According to optB88-vdW, the (11-20) face of InGa2As3 in P3m1 (6.2-Å-thick slab) has an electron affinity of 4.7 eV.

According to PBEsol, the (11-20) surface of SrGaAl2As in P3m1 (4.2 Å film) has an electron affinity of 3.3 eV.

According to PBEsol, the (0 1 0) face of YScN2 in C2/m (5.0-Å-thick slab) has an electron affinity of 2.9 eV.

At the LAK level, the (1 1 0) face of zinc-blende cadmium telluride in F-43m (11.7-Å-thick slab) shows an electron affinity of 3.8 eV. Experimentally, CdTe (F-43m) has an electron affinity of 4.28 eV (p-type).

At the LDA level, a sheet of W2S3Se in Cm (3 layers) (remark: doubtful) shows an electron affinity of 5.1 eV.

According to PBE+D3, the (1 1 0) face of zinc-blende gallium phosphide (15.4-Å-thick slab) has an electron affinity of 4.2 eV. As measured, it has an electron affinity of 3.45 eV (single crystal, (110) face, cleaved surface, approximate preliminary value, photoemission).

At the r2SCAN level, a sheet of V2MoO8 (remark: doubtful) shows an electron affinity of 7.2 eV.

According to HSE06@PBE, the (1 1 0) face of orthorhombic tridymite (silica) in C2221 (13.1-Å-thick slab) has an electron affinity of 4.3 eV. When SiO2 (amorphous) is measured, the electron affinity is 0.9 eV (300 K, approximate).

At the optB88-vdW level, the (001) surface of GeSiO4 in P21 (7.1 Å film) shows an electron affinity of 5.6 eV.

According to HSE06@PBE, a (111) film of calcium chloride (~8 Å thick, outermost Cl replaced by Br) has an electron affinity of 2.0 eV.

According to r2SCAN, the (0 1 0) face of ordered Mg0.2Cd0.8S0.2Te0.8 in Cm (9.1-Å-thick slab) has an electron affinity of 3.7 eV.

At the LDA level, a sheet of 2H-WTe2 in P63/mmc (1 layer) shows an electron affinity of 3.8 eV.

According to PBE+D3, the (10-11) face of corundum-type indium(III) sulfide (11.0-Å-thick slab) has an electron affinity of 5.3 eV.

At the r2SCAN level, the (1 0 0) face of PbCaH4 in Pmn21 (9.0-Å-thick slab) shows an electron affinity of 2.1 eV.

At the MS2 level, a sheet of ordered In0.25Ga0.75Se in Cm (2-layer-thick film) (remark: doubtful) shows an electron affinity of 4.1 eV.

At the r2SCAN level, a sheet of Ga8Te3SeS4 (remark: doubtful) shows an electron affinity of 3.8 eV.